Calculated properties

Calculations on an O atom (bonded to 2 In and 2 Zn; 3.00 Å from the defect) at interstitial H (charge -1; as H on metal; nearest metals Zn at 1.6 Å, Zn at 2.6 Å, Ga at 2.7 Å, Zn at 3.1 Å and In at 3.1 Å) in amorphous InGaZnO4 of low density (5.24 g/cm³) with r2SCAN (remark: such values missed their lab check; a learned potential made the glass; usually not the lowest form at this charge) yield a ¹⁷O quadrupolar coupling constant C_Q of -2.34 MHz and an EFG asymmetry parameter η of 0.43.